| Compound | Space group | System | Theory | Remark | Work function [eV] |
|---|---|---|---|---|---|
| Ca₂Cu₂Sn intermetallic | C2/c | (010) surface, film thickness 11.2 Å | HSE06 | - | 3.20 |
| ScAl₂ intermetallic | P6₃/mmc | (101̄0) surface, film thickness 13.8 Å | r2SCAN | - | 3.67 |
| MgY₆Ru₅ intermetallic | Immm | (001) surface, film thickness 14.4 Å | HSE06 | - | 3.46 |
| LaO₂ (lanthanum oxide) | P1̄ | (010) surface, film thickness 12.7 Å | vdW-DF2 | doubtful | 3.87 |
| TiNbMoZn intermetallic | P4mm | (110) surface, film thickness 4.6 Å | BEEF-vdW | - | 4.54 |
| BaCaFeN2 | C2/m | (010) surface, 4.9 Å film | PBEsol+SOC | not the ground state | 2.45 |
| CsCl-type YbIr(110) surface | - | film thickness 11.6 Å | r2SCAN | - | 3.63 |
| MgMnAu₂ intermetallic | - | (110) thin film, ≈9 Å thick, Mg → Zn substitution at the outermost Mg sites | HSE03 | doubtful | 4.44 |
| IrCo₃Ni intermetallic | R3m | (112̄0) surface, film thickness 7.7 Å | BEEF-vdW | - | 4.71 |
| Hf₆In₂N (hafnium indium nitride) | P3̄m1 | (101̄0) surface, film thickness 10.8 Å | rev-vdW-DF2 | - | 4.39 |
| Ti₄Nb₄Rh intermetallic | I4/mmm | (110) surface, film thickness 13.6 Å | PBEsol | - | 4.79 |
| TaPd₃ intermetallic | Pmmn | (100) surface, film thickness 9.1 Å | HSE06 | - | 4.72 |
| LaCoGe₂ (lanthanum cobalt germanide) | Cmcm | (001) surface, film thickness 8.4 Å | LDA | - | 3.98 |
| Ga₂Al₃O₈ (gallium aluminum oxide) | C2/m | (100) surface, film thickness 13.5 Å | PBEsol | - | 6.96 |
| PdNi₂Zn₃ intermetallic | - | (110) thin film, ≈8 Å thick, Ni → Cu substitution at the outermost Ni sites | r2SCAN | - | 4.67 |
| V₃W₆Cr₂ intermetallic | - | (110) thin film, thickness ≈ 8 Å, indices referred to the ordered cell, Mo substituted for the outermost Cr | r2SCAN | - | 4.55 |
| Sc₂Ag₂C (scandium silver carbide) | R3̄m | (112̄0) surface, film thickness 9.7 Å | r²SCAN+rVV10 | - | 3.07 |
| V₂Mo₁₃ intermetallic | P1̄ | (010) surface, film thickness 12.7 Å | HSE06 | - | 4.03 |
| Pt₈Ag intermetallic | I4/mmm | (100) surface, film thickness 15.1 Å | r2SCAN | - | 5.54 |
| LaTlI | - | neutral I-on-Tl antisite in a sheet, 24-atom cell | optB88-vdW | doubtful | 4.32 |
| MnFeNiGa intermetallic | F4̄3m | (110) surface, film thickness 4.0 Å | PBEsol+SOC | - | 4.41 |
| MoPd2 | R-3m | (0001) surface, 20.2 Å film | r²SCAN+rVV10 | - | 4.24 |
| YMnSiN(100) surface | P4/nmm | film thickness 5.4 Å | vdW-DF2 | doubtful | 4.08 |
| Rh3Pt7 | C2/m | (100) surface, 6.9 Å film | HSE06 | - | 4.78 |